Computed values

With r2SCAN+U, we obtain for CsCo2PaO6 (Cmcm, No. 63) a distance to the next valence band of its spin of 0.01 eV.
Calculations on C22H28I2N4O2PtS2 (P-1, No. 2) with r2SCAN+rVV10 yield a mean Bader charge (I) of -0.30 e.
Calculations on CsGeTaS5 (P-1) with r2SCAN+rVV10 shifted to the HSE06 gap yield a refractive index at long wavelengths of 2.61, an electronic permittivity of 6.81, a refractive index at 589 nm of 3.04, a birefringence at long wavelengths of 0.611, a birefringence at 589 nm of 1.054 and an onset of direct absorption at 1 per μm of 1.77 eV.
Calculations on YVIr2Sb2 (Pmn21) with r2SCAN meta-GGA yield a hole mass (along a) of 0.57 m_e, a hole mass (along c) of 0.99 m_e and a hole mass (along b) of 17 m_e.
With r2SCAN meta-GGA, we obtain for Ca3Mg2Pt3In (Amm2, No. 38) an electrons per atom (filled shells, Pt 5d) of 9.5, a band centre from the Fermi level (filled shells, Pt 5d) of -3.12 eV, an electrons per atom (filled shells, In 5s) of 1.5, a band centre from the Fermi level (filled shells, In 5s) of -5.74 eV, an electrons per atom (filled shells, In 5p) of 2.6 and a band centre from the Fermi level (filled shells, In 5p) of -2.95 eV.
With r2SCAN shifted to the HSE06 gap, we obtain for GdAuOSe (Cmme, No. 67) a computed onset above band gap of 0.57 eV, an onset of direct absorption at 10 per μm of 2.30 eV, a direct absorption at 589 nm of 3.3 per μm and an efficiency of an ideal solar cell 0.5 μm thick by direct absorption of 20.0 %.
With r2SCAN meta-GGA, we obtain for GaAl14Ge (Amm2, No. 38) an elastic constant (C11) of 135 GPa, an elastic constant (C12) of 58.4 GPa, an elastic constant (C13) of 61.7 GPa, an elastic constant (C22) of 133 GPa, an elastic constant (C23) of 69.8 GPa and an elastic constant (C33) of 131 GPa.
With r2SCAN meta-GGA, we obtain for Y2Pd4Ga5 (Fmmm, No. 69) a states at the Fermi level of 0.27 per eV per atom.
With HSE06 hybrid DFT, we obtain for Li2CuHgF8 (C2/m) a computed least direct gap of 2.16 eV and a computed band gap with spin-orbit coupling of 2.13 eV.
Calculations on FeAsO4 (Imma) with r2SCAN+U yield an electron mass (along a) of 7.3 m_e.
Calculations on TlMn(PO4)2 (R-3, No. 148) with HSE06 hybrid DFT yield a sizes of the largest moments within atomic spheres (Mn) of 2.60 μB.
With r2SCAN+rVV10 shifted to the HSE06 gap, we obtain for SrEuI2F2 (P4mm, No. 99) a refractive index at 589 nm (across c) of 1.90 and a refractive index at 589 nm (along c) of 1.84.
Calculations on La4MgMo2O12 (P-1) with r2SCAN+U yield an elastic constant (C44) of 70.0 GPa, an elastic constant (C55) of 55.4 GPa, an elastic constant (C66) of 54.8 GPa, an elastic constant (C14) of 8.5 GPa, an elastic constant (C15) of 3.0 GPa and an elastic constant (C16) of 4.5 GPa.
Calculations on Mg2Pd2Pt4P (I4/mmm) with r2SCAN meta-GGA yield a computed band gap with spin-orbit coupling of 0.00 eV.
Calculations on CaLa2SnO6 (R3, No. 146) with r2SCAN meta-GGA yield a hole mass (in the ab plane) of 1.5 m_e and a hole mass (along c) of 2.9 m_e.
Calculations on MnIr3 (Cmmm, No. 65) with r2SCAN meta-GGA yield a volume of 14.0 Å³ per atom.
Calculations on CeCr2IO8 (Cmmm, No. 65) with r2SCAN meta-GGA yield a mean Bader charge (Ce) of 2.40 e, a mean Bader charge (Cr) of 1.90 e, a mean Bader charge (I) of 3.04 e and a mean Bader charge (O) of -1.16 e.
Calculations on Sn3VBr8 (R-3m, No. 166) with HSE06 hybrid DFT yield a computed least direct gap of 2.62 eV and a computed band gap with spin-orbit coupling of 2.57 eV.
Calculations on Na2Sb(SO4)F3 (Cmce, No. 64) with r2SCAN meta-GGA yield a bulk modulus of 36 GPa.
Calculations on La5Mn2B6 (R-3m) with r2SCAN meta-GGA yield an electrons per atom (filled shells, B 2p) of 2.4 and a band centre from the Fermi level (filled shells, B 2p) of -4.16 eV.
With r2SCAN meta-GGA, we obtain for BaZn3 (Pmmn, No. 59) an elastic constant (C11) of 95.3 GPa, an elastic constant (C12) of 23.0 GPa, an elastic constant (C13) of 20.3 GPa, an elastic constant (C22) of 50.4 GPa, an elastic constant (C23) of 34.5 GPa and an elastic constant (C33) of 69.4 GPa.
With r2SCAN meta-GGA, we obtain for Mg2Pt3Ga2 (R-3m, No. 166) (remark: metallic, and in good metals electrons carry most of the heat) a bulk over shear modulus of 2.12, a longitudinal sound speed of 4.41 km/s, a transverse sound speed of 2.37 km/s, a mean sound speed of 2.65 km/s, a Debye temperature of 311 K and a minimum lattice thermal conductivity of 0.79 W/(m K).
Calculations on Fr2Ni3Se4 (Fmmm) with r2SCAN meta-GGA yield a r2SCAN gap without the coupling of 0.86 eV.
Calculations on CsMnNpS3 (P21/m, No. 11) with r2SCAN+rVV10 yield an energy of formation of -1.67 eV per atom.